Calculated properties

MACE-MPA-0 (machine-learned potential) gives substitutional Si on the Ga site (Si_{Ga}) (next to 2 As and 2 P) in Al4 As6 Ga3 P1 in #8 (1 out of 6) a ΔE_sub of 0.86 eV.
HSE predicts that substitutional Pt on the Sn site (Pt_{Sn}) in Ru1 Sn2 in #140 (1 out of 16) has a ΔE_sub of 0.66 eV.
rVV10 predicts that substitutional P on the S site (P_{S}) (site 1 of 2) in ordered InTe0.125S0.25Se0.625 in #156 (1 out of 6) has a ΔE_sub of 1.66 eV.
vdW-DF2 gives In substituting for Al in ZnAl2Te4 in P-42m (1 in 8) a ΔE_sub of 0.68 eV.
MACE-MPA-0 (machine-learned potential) predicts that substitutional Ca on the Mg site (Ca_{Mg}) in Mg1 Ti1 Zn6 in #123 (1 out of 4) has a ΔE_sub of 0.16 eV.
r²SCAN predicts that Cu substituting for Co in TiFeCo4 in F-43m (1 in 16) (remark: doubtful) has a ΔE_sub of 0.55 eV.
r²SCAN predicts that substitutional Mg on the Co site (Mg_{Co}) in C15 TiCo2 in #227 (1 out of 16) has a ΔE_sub of 1.47 eV.
GGA-PBEsol gives substitutional Te on the Se site (Te_{Se}) in ordered Mg0.25Zn0.75Se in #215 (1 out of 16) a ΔE_sub of 0.72 eV.
r²SCAN gives substitutional N on the O site (N_{O}) in La3 O2 Sn1 in #139 (1 out of 10) a ΔE_sub of 2.73 eV.
r²SCAN gives Al substituting for Sn in ZrRu2Sn in Fm-3m (1 in 8) a ΔE_sub of -0.57 eV.
SOGGA predicts that S substituting for As (next to 1 Al and 3 Ga) in Ga2Al2N3As in P1 (1 in 4) (remark: doubtful: it includes the strain energy of another functional's geometry) has a ΔE_sub of -1.08 eV.
DFT-LDA gives substitutional Sb on the Hg site (Sb_{Hg}) in Hg2 Se7 Zn5 in #44 (1 out of 4) (remark: doubtful: it includes the strain energy of another functional's geometry) a ΔE_sub of 1.84 eV.
GGA-PBEsol predicts that substitutional Hf on the Sr site (Hf_{Sr}) (next to 2 Mg and 5 Zn) in ordered SrMg0.25Zn0.75 in #25 (1 out of 16) has a ΔE_sub of 1.29 eV.
GGA-PBEsol gives As substituting for Ge in Ti4AlGeC2 in P-6m2 (1 in 4) a ΔE_sub of -0.19 eV.
HSE predicts that Cd substituting for Au in KAuC2 in P4/mmm (1 in 8) (remark: doubtful) has a ΔE_sub of 1.78 eV.
optB88-vdW predicts that substitutional Au on the Pt site (Au_{Pt}) in Ca2 Pt3 Sn1 in #166 (1 out of 12) (remark: doubtful: it includes the strain energy of another functional's geometry) has a ΔE_sub of 0.65 eV.
HSE predicts that Sb substituting for S (site 3 of 4) in MgMo3S4 in P-1 (1 in 16) has a ΔE_sub of 2.87 eV.
OFR2 gives substitutional P on the C site (P_{C}) (site 1 of 2) in C6 Ti5 Zr1 in #12 (1 out of 18) (remark: doubtful: it includes the strain energy of another functional's geometry) a ΔE_sub of 0.82 eV.
r²SCAN+SOC gives substitutional B on the C site (B_{C}) in tetragonal yttrium dicarbide (1 out of 16) a ΔE_sub of 0.54 eV.
DFT-LDA predicts that substitutional Si on the Ge site (Si_{Ge}) in Al4 Co1 Ge2 Sc2 in #139 (1 out of 8) (remark: doubtful: it includes the strain energy of another functional's geometry) has a ΔE_sub of 0.14 eV.
HSE predicts that substitutional Ge on the Zn site (Ge_{Zn}) in zinc-blende ZnO (1 out of 16) (remark: doubtful: it includes the strain energy of another functional's geometry) has a ΔE_sub of 2.19 eV.
vdW-DF-cx predicts that substitutional La on the Ta site (La_{Ta}) in C40 tantalum disilicide (1 out of 18) (remark: doubtful: it includes the strain energy of another functional's geometry) has a ΔE_sub of 3.46 eV.
PET-MAD-S 1.6 (machine-learned potential) gives substitutional Ge on the Si site (Ge_{Si}) (site 1 of 2) in Ba2 Ni1 Si3 in #189 (1 out of 18) a ΔE_sub of -0.11 eV.
r²SCAN predicts that Re substituting for Zn in chalcopyrite ZnGeAs2 in I-42d (1 in 8) has a ΔE_sub of 2.79 eV.
GGA-PBEsol gives substitutional K on the Cs site (K_{Cs}) in As1 Cs1 Pb1 in #8 (1 out of 12) a ΔE_sub of 0.13 eV.
LDA+SOC predicts that substitutional Hg on the B site (Hg_{B}) (site 1 of 5) in magnesium heptaboride in #74 (1 out of 28) has a ΔE_sub of 6.88 eV.
GGA-PBEsol predicts that substitutional Zn on the Mg site (Zn_{Mg}) in Mg3 Sr4 in #65 (1 out of 12) has a ΔE_sub of 0.24 eV.
SevenNet-0 (machine-learned potential) gives substitutional Pt on the Ru site (Pt_{Ru}) in Ni7 Ru1 in #225 (1 out of 4) a ΔE_sub of -0.60 eV.
GGA-PBEsol gives substitutional Ga on the Cd site (Ga_{Cd}) (site 2 of 2) in Cd2 Mg1 Se6 Zn3 in #8 (1 out of 6) (remark: doubtful) a ΔE_sub of 0.83 eV.
r²SCAN+D3(BJ)-ATM predicts that substitutional Li on the Zn site (Li_{Zn}) (next to 2 Pd and 10 Zn) in Pd1 Zn8 in #139 (1 out of 24) has a ΔE_sub of -0.73 eV.
TM gives substitutional Hf on the Nb site (Hf_{Nb}) in tetragonal perovskite potassium niobate (1 out of 6) (remark: doubtful: it includes the strain energy of another functional's geometry) a ΔE_sub of -0.03 eV.
TM gives substitutional Si on the Pt site (Si_{Pt}) (4-fold site) in Ge3 Ni1 Pd3 Pt2 in #6 (1 out of 8) (remark: doubtful: it includes the strain energy of another functional's geometry) a ΔE_sub of 2.10 eV.